DFT results

With PBEsol ΔSCF on r2SCAN geometries, we obtain for interstitial N next to interstitial O in 4H-SiC (space group P63mc) (4H polytype, charge -1, on the C site with 4 Si at 1.88 to 1.90 Å, atom: O with 1 C at 1.44 Å and 3 Si at 1.84 to 2.00 Å, part of the defect) (remark: such values missed their lab check) an O 1s binding energy minus that of oxygen substituting for carbon in charge state +2 of -3.06 eV. Calculations on an O atom (neighbours Ga at 1.84 Å (which has 5 O), Ga at 1.85 Å (4 O), Zn at 1.91 Å (4 O)) in InGaZnO₄ in the amorphous state (defect-free, quenched sample 7) with HSE06 ΔSCF on r2SCAN geometries (remark: not checked against measurements; a learned potential made the glass) yield an O 1s BE shift vs. mean O BE of the defect-free film of 0.67 eV.